Computed values

formula  space group  functional  remark  formation energy [eV/atom]
CoPtPAs  Pmm2  r²SCAN  -  -0.23
CsB$_{3}$C$_{5}$  Amm2, #38  SevenNet-l3i5 (machine-learned potential)  -  0.07
W$_{4}$S$_{5}$Se$_{3}$  P3m1, #156  PBE+D3(BJ)  -  -0.80
CrSBr (chromium sulfide bromide)  Pmmn, #59  GGA-PBE  doubtful: it includes the strain energy of another functional's geometry  -0.93